Computed values

Sr4CuAuBi2 intermetallic (P4/nmm), superlattice with 2/2 periodicity; PET-MAD-S 1.6+D3(BJ) (machine-learned potential); E_form -0.76 eV atom⁻¹